Simulation summary

| Compound | System | Method | Remark | C_Q (e²qQ/h) of ⁶⁷Zn [MHz] |
|---|---|---|---|---|
| low-density a-InGaZnO4 model with ρ = 5.53 g·cm⁻³ | Zn atom (bonded to 4 O; 2.53 Å from the defect) at an O vacancy (charge +2; the missing O was bonded to 1 In, 2 Ga and 1 Zn; nearest metals In at 2.4 Å, Ga at 2.5 Å, Zn at 2.5 Å, Ga at 2.7 Å and Ga at 3.3 Å) | LAK on r²SCAN geometries | such values missed their lab check; a learned potential made the glass | -33.9 |